First-principles data

r2SCAN+SOC predicts that Ni7PtSn8 (space group P-3m1) has an average DOS within approximately ±0.4 eV of the Fermi level of 0.441 states/eV per atom.

rVV10 predicts that Ge4H11NO2Te (space group Pmn21) has a harmonic average of the effective mass of holes over crystal directions of 2.348 m₀.

PET-OMat-S (machine-learned potential) predicts that Cr3NiP4 (space group Cc) has a bulk modulus B of 146 GPa.

HSE06+D3(BJ) gives C2H6Cl5TaTe (space group Cmc21) (at 4 GPa) (remark: doubtful) a me* of 1.75 m₀.